First-principles data

Compound  Space group  System  Functional  Remark  Result
rutile stannic oxide  P42/mnm  cobalt at the tin position (CoSn), neutral charge state, 1 unpaired electron, defect concentration 1 × 10²⁰ cm⁻³  r²SCAN + T-matrix and Boltzmann transport  this method missed its lab check; leaves out scattering by the defect's spin or reorientation  average phonon-defect scattering rate at 1.5 THz 0.49 ns⁻¹; average phonon-defect scattering rate at 2 THz 1.6 ns⁻¹; average phonon-defect scattering rate at 3 THz 19 ns⁻¹; average phonon-defect scattering rate at 4 THz 48 ns⁻¹; average phonon-defect scattering rate at 6 THz 79 ns⁻¹; average phonon-defect scattering rate at 8 THz 87 ns⁻¹
cubic boron arsenide  F-43m  iron in an interstitial position (Fe_i), charge state +1, 3 unpaired electrons, free-carrier scattering neglected, defect concentration 1 × 10²⁰ cm⁻³  HSE06 (partly with r²SCAN force constants) + T-matrix and Boltzmann transport  the same calculation in r2SCAN missed its lab check on dopants that give free carriers; leaves out scattering by the defect's spin or reorientation; rough, as its electronic state depends on the k-points  average phonon-defect scattering rate at 1.5 THz 0.39 ns⁻¹; average phonon-defect scattering rate at 2 THz 1.5 ns⁻¹; average phonon-defect scattering rate at 3 THz 14 ns⁻¹; average phonon-defect scattering rate at 4 THz 110 ns⁻¹; average phonon-defect scattering rate at 6 THz 88 ns⁻¹; average phonon-defect scattering rate at 8 THz 70 ns⁻¹
diamond (carbon)  -  substitutional molybdenum impurity (MoC), charge state +2, off-center Mo, free-carrier scattering neglected, defect concentration 1×10²⁰ cm⁻³  HSE06 (partly with r²SCAN force constants) + T-matrix and Boltzmann transport  the same calculation in r2SCAN missed its lab check on dopants that give free carriers; from a small supercell, whose images affect the defect strongly  average phonon-defect scattering rate at 4 THz 4.1 ns⁻¹; average phonon-defect scattering rate at 6 THz 69 ns⁻¹; average phonon-defect scattering rate at 8 THz 880 ns⁻¹; average phonon-defect scattering rate at 12 THz 110 ns⁻¹; average phonon-defect scattering rate at 16 THz 170 ns⁻¹; average phonon-defect scattering rate at 24 THz 180 ns⁻¹
β-Ga2O3  C2/m  Mo on Ga's site, tetrahedral Ga site, charge +1, 2 unpaired electrons, no free-carrier scattering, 1e20 defects/cm³  HSE06 (partly with r²SCAN force constants) + T-matrix and Boltzmann transport  the same calculation in r2SCAN missed its lab check on dopants that give free carriers; the defect's scattering is probably a little low; leaves out scattering by the defect's spin or reorientation; the longest shear waves are probably too slow  average phonon-defect scattering rate at 1 THz 1.9 ns⁻¹
indium gallium zinc oxide  R3m  oxygen vacancies, 1×10²⁰ cm⁻³ neutral defects on Ga1Zn3-coordinated oxygen sites of the ordered structure  HSE06 (partly with r²SCAN force constants) + T-matrix and Boltzmann transport  the same calculation in r2SCAN missed its lab check; the real, disordered material conducts heat much less well; a lower structure may have been missed; this charge state may not be the stable one  average phonon-defect scattering rate at 0.5 THz 0.032 ns⁻¹; average phonon-defect scattering rate at 1 THz 0.57 ns⁻¹; average phonon-defect scattering rate at 1.5 THz 3.7 ns⁻¹; average phonon-defect scattering rate at 2 THz 31 ns⁻¹
bixbyite In2O3  Ia-3  Fe on In's site, S6-symmetric In site, charge +1, 4 unpaired electrons, no free-carrier scattering, 1e20 defects/cm³  HSE06 (partly with r²SCAN force constants) + T-matrix and Boltzmann transport  the same calculation in r2SCAN missed its lab check on dopants that give free carriers; the defect's scattering is probably a little low; leaves out scattering by the defect's spin or reorientation; the change in the bonds probably reaches beyond the atoms calculated  average phonon-defect scattering rate at 0.5 THz 0.023 ns⁻¹; average phonon-defect scattering rate at 1 THz 0.32 ns⁻¹; average phonon-defect scattering rate at 1.5 THz 1.5 ns⁻¹; average phonon-defect scattering rate at 2 THz 4.7 ns⁻¹; average phonon-defect scattering rate at 3 THz 44 ns⁻¹; average phonon-defect scattering rate at 4 THz 67 ns⁻¹
zinc-blende silicon carbide  -  nitrogen in an interstitial position (N_i), charge state +1, 2 unpaired electrons, free-carrier scattering neglected, defect concentration 1 × 10²⁰ cm⁻³  r²SCAN + T-matrix and Boltzmann transport  this method missed its lab check on dopants that give free carriers; the defect's scattering is probably a little low; leaves out scattering by the defect's spin or reorientation  average phonon-defect scattering rate at 2 THz 0.21 ns⁻¹; average phonon-defect scattering rate at 3 THz 1.3 ns⁻¹; average phonon-defect scattering rate at 4 THz 5.9 ns⁻¹; average phonon-defect scattering rate at 6 THz 90 ns⁻¹; average phonon-defect scattering rate at 8 THz 130 ns⁻¹; average phonon-defect scattering rate at 12 THz 65 ns⁻¹
zinc-blende ZnSe  F-43m  P on Zn's site, charge +1, no free-carrier scattering, 1e20 defects/cm³  PBEsol (partly with r²SCAN force constants) + T-matrix and Boltzmann transport  the same calculation in r2SCAN missed its lab check on dopants that give free carriers; the defect's scattering is probably a little low; from a small supercell, whose images affect the defect strongly  average phonon-defect scattering rate at 0.5 THz 1.3 ns⁻¹; average phonon-defect scattering rate at 1 THz 90 ns⁻¹; average phonon-defect scattering rate at 1.5 THz 110 ns⁻¹; average phonon-defect scattering rate at 2 THz 44 ns⁻¹; average phonon-defect scattering rate at 3 THz 20 ns⁻¹
β-silicon nitride  P63/m  arsenic at the nitrogen position (AsN), As at the 6h N site, relaxed off-centre, charge -2, free-carrier scattering excluded, defect density 1×10²⁰ cm⁻³  HSE06 (partly with r²SCAN force constants) + T-matrix and Boltzmann transport  the same calculation in r2SCAN missed its lab check on dopants that give free carriers; the defect's scattering is probably a little low; this method makes the pure crystal's conductivity far too high  average phonon-defect scattering rate at 2 THz 2.3 ns⁻¹; average phonon-defect scattering rate at 3 THz 110 ns⁻¹; average phonon-defect scattering rate at 4 THz 100 ns⁻¹; average phonon-defect scattering rate at 6 THz 210 ns⁻¹; average phonon-defect scattering rate at 8 THz 210 ns⁻¹; average phonon-defect scattering rate at 12 THz 230 ns⁻¹
wurtzite zinc oxide  -  K on the Zn site, charge state -1, free-carrier scattering neglected, defect concentration 1 × 10²⁰ cm⁻³  HSE06 (partly with r²SCAN force constants) + T-matrix and Boltzmann transport  the same calculation in r2SCAN missed its lab check on dopants that give free carriers; the defect's scattering is probably a little low  average phonon-defect scattering rate at 1.5 THz 7.0 ns⁻¹; average phonon-defect scattering rate at 2 THz 73 ns⁻¹; average phonon-defect scattering rate at 3 THz 57 ns⁻¹; average phonon-defect scattering rate at 4 THz 42 ns⁻¹
indium(III) phosphide  -  platinum in an interstitial position (Pt_i), neutral point defects, number density 1·10²⁰ cm⁻³  HSE06 (partly with r²SCAN force constants) + T-matrix and Boltzmann transport  the same calculation in r2SCAN missed its lab check; from a small supercell, whose images affect the defect strongly; rough, as an atom is too loosely held to be harmonic  average phonon-defect scattering rate at 0.5 THz 2.1 ns⁻¹; average phonon-defect scattering rate at 1 THz 28 ns⁻¹; average phonon-defect scattering rate at 1.5 THz 98 ns⁻¹; average phonon-defect scattering rate at 2 THz 80 ns⁻¹; average phonon-defect scattering rate at 3 THz 77 ns⁻¹
zinc-blende GeSi  -  tungsten at the silicon position (WSi), ordered cell, 1 × 10²⁰ defects per cm³, each with charge -1 and 1 unpaired spin, no phonon scattering by free carriers  r²SCAN + T-matrix and Boltzmann transport  this method missed its lab check on dopants that give free carriers; leaves out scattering by the defect's spin or reorientation; the real, disordered material conducts heat much less well; the force constants are rough; sensitive to a small gap between the defect's levels  average phonon-defect scattering rate at 0.5 THz 0.096 ns⁻¹; average phonon-defect scattering rate at 1 THz 1.7 ns⁻¹; average phonon-defect scattering rate at 1.5 THz 17 ns⁻¹; average phonon-defect scattering rate at 2 THz 230 ns⁻¹; average phonon-defect scattering rate at 3 THz 120 ns⁻¹; average phonon-defect scattering rate at 4 THz 86 ns⁻¹
zinc-blende InAs  F-43m  Cd on In's site, charge -1, no free-carrier scattering, 1e20 defects/cm³  r²SCAN + T-matrix and Boltzmann transport  this method missed its lab check on dopants that give free carriers; the defect's scattering is probably a little low; the host's gap nearly or wholly closes in this functional  average phonon-defect scattering rate at 0.5 THz 0.018 ns⁻¹; average phonon-defect scattering rate at 1 THz 0.82 ns⁻¹; average phonon-defect scattering rate at 1.5 THz 25 ns⁻¹; average phonon-defect scattering rate at 2 THz 19 ns⁻¹
zinc telluride  -  indium at the zinc position (InZn), +1 charge state, 1 × 10²⁰ defects per cm³, excluding phonon scattering by free carriers  r²SCAN + T-matrix and Boltzmann transport  this method missed its lab check on dopants that give free carriers; the defect's scattering is probably a little low; the change in the bonds probably reaches beyond the atoms calculated  average phonon-defect scattering rate at 0.5 THz 0.030 ns⁻¹; average phonon-defect scattering rate at 1 THz 1.0 ns⁻¹; average phonon-defect scattering rate at 1.5 THz 21 ns⁻¹; average phonon-defect scattering rate at 2 THz 14 ns⁻¹
silicon  -  tantalum in an interstitial position (Ta_i), charge state +2, 3 unpaired electrons, free-carrier scattering neglected, defect concentration 1 × 10²⁰ cm⁻³  PBEsol (partly with r²SCAN force constants) + T-matrix and Boltzmann transport  the same calculation in r2SCAN missed its lab check on dopants that give free carriers; leaves out scattering by the defect's spin or reorientation  average phonon-defect scattering rate at 1 THz 1.7 ns⁻¹; average phonon-defect scattering rate at 1.5 THz 12 ns⁻¹; average phonon-defect scattering rate at 2 THz 65 ns⁻¹; average phonon-defect scattering rate at 3 THz 210 ns⁻¹; average phonon-defect scattering rate at 4 THz 160 ns⁻¹; average phonon-defect scattering rate at 6 THz 200 ns⁻¹
gallium(III) arsenide  -  zirconium at the gallium position (ZrGa), neutral charge state, 1 unpaired electron, defect concentration 1 × 10²⁰ cm⁻³  r²SCAN + T-matrix and Boltzmann transport  this method missed its lab check; leaves out scattering by the defect's spin or reorientation  average phonon-defect scattering rate at 0.5 THz 90 ns⁻¹; average phonon-defect scattering rate at 1 THz 57 ns⁻¹; average phonon-defect scattering rate at 1.5 THz 81 ns⁻¹; average phonon-defect scattering rate at 2 THz 100 ns⁻¹; average phonon-defect scattering rate at 3 THz 53 ns⁻¹; average phonon-defect scattering rate at 4 THz 5.2 ns⁻¹